alpha-Al2O3, Al monovacancy (V_Al), charge 0, spin 3/2, about C3 symmetry, nucleus: Al with 6 O at 1.76 to 2.08 Å, 1.94 Å from the atom with the most spin, mean of 3 alike by HSE (remark: the ground state is unsure) -> e²qQ/h of ²⁷Al -5.74 MHz, EFG asymmetry (V_xx − V_yy)/V_zz 0.52, net spin within the atom's Voronoi cell -0.006 electrons, local s-channel spin population (PAW-sphere projection) -0.002 electrons, p-orbital spin population in the atom's PAW sphere -0.003 electrons, d-projected spin magnetization within the atom's PAW sphere -0.001 electrons
wurtzite AlN (P63mc), C on Al's site, charge -2, spin 1/2, about Cs symmetry, nucleus: Al with 4 N at 1.88 to 1.95 Å, 3.15 Å from the atom with the most spin, mean of 2 alike by HSE (remark: this charge is never the stable one) -> e²qQ/h of ²⁷Al -3.66 MHz, EFG asymmetry (V_xx − V_yy)/V_zz 0.22, net spin within the atom's Voronoi cell 0.013 electrons, local s-channel spin population (PAW-sphere projection) 0.005 electrons, p-orbital spin population in the atom's PAW sphere 0.005 electrons, d-projected spin magnetization within the atom's PAW sphere 0.001 electrons
alpha-quartz SiO2 (P3221), Al on Si's site next to interstitial Cu, charge -1, spin 1/2, about C2 symmetry, nucleus: Al with 4 O at 1.69 to 1.75 Å, part of the defect, 2.7 Å from the atom with the most spin by PBEsol on HSE06 geometries (remark: this charge is never the stable one) -> e²qQ/h of ²⁷Al -7.68 MHz, net spin within the atom's Voronoi cell 0.002 electrons
beta-Si3N4 (P63/m), Al on Si's site next to a vacancy of N, charge -1, spin 1/2, on the N site with 3 Si at a mean 1.73 Å, about Cs symmetry, nucleus: Al with 3 N at 1.87 to 1.89 Å, part of the defect, 2.72 Å from the atom with the most spin by HSE -> e²qQ/h of ²⁷Al 3.12 MHz, EFG asymmetry (V_xx − V_yy)/V_zz 0.49, net spin within the atom's Voronoi cell 0.089 electrons, local s-channel spin population (PAW-sphere projection) -0.005 electrons, p-orbital spin population in the atom's PAW sphere 0.009 electrons, d-projected spin magnetization within the atom's PAW sphere 0.016 electrons
rutile (TiO2), substitutional Al on the Ti site (Al_Ti), charge 0, spin 1/2, about C1 symmetry, nucleus: Al with 6 O at 1.87 to 1.95 Å, part of the defect, 1.95 Å from the atom with the most spin by PBEsol on HSE06 geometries -> e²qQ/h of ²⁷Al -3.02 MHz, net spin within the atom's Voronoi cell -0.004 electrons
monoclinic HfO2, Al–H complex (Al_Hf–H_i), charge -1, spin 1/2, about C1 symmetry, nucleus: Al with 6 O at 1.87 to 2.13 Å, part of the defect, 4.24 Å from the atom with the most spin by r²SCAN on HSE06 geometries (remark: this charge is never the stable one) -> e²qQ/h of ²⁷Al 5.74 MHz, net spin within the atom's Voronoi cell 0.000 electrons
InGaZnO4 (P2/m), Al–F complex (Al_Ga–F_i), Ga and Zn ordered in rows, charge +2, spin 3/2, about C1 symmetry, nucleus: Al with 5 O at 1.82 to 1.96 Å and 1 F at 1.84 Å, part of the defect, 1.96 Å from the atom with the most spin by HSE -> e²qQ/h of ²⁷Al 7.81 MHz, EFG asymmetry (V_xx − V_yy)/V_zz 0.54, net spin within the atom's Voronoi cell -0.008 electrons, local s-channel spin population (PAW-sphere projection) -0.003 electrons, p-orbital spin population in the atom's PAW sphere -0.005 electrons, d-projected spin magnetization within the atom's PAW sphere -0.001 electrons